At the rVV10 level, SnBr2 in C2/m (at 8 GPa) (remark: without LO-TO splitting) shows a top optical phonon of 177 cm-1. According to BEEF-vdW, AuS2Br in C2221 (remark: without LO-TO splitting) has a top optical phonon of 617 cm-1. According to HSE06 hybrid DFT, SrAgAl6 in P4/mmm has a density of states within about 0.2 eV of the Fermi level of 0.250 states/eV per atom. At the DFT (PBEsol) level, zinc-blende GaBi shows a computed band gap of 0.00 eV. At the BLYP level, CdSb2PbO6 in R3 shows a volume of 18.3 Å³/atom. At the DFT (PBEsol) level, RbLiHgF6 in P312 shows an energy of formation of -1.79 eV/atom. At the HSE06 hybrid DFT level, Au6LiAg in Cmmm (-0.75% uniaxial strain along [010]) shows a density of states within about 0.2 eV of the Fermi level of 0.237 states/eV per atom, an energy relative to the unstrained cell of 0.115 meV/atom and a uniaxial stress, positive in tension of -0.387 GPa. At the PET-OMat-S (machine-learned potential) level, W2IrPt in Cmmm shows a volume of 15.4 Å³/atom.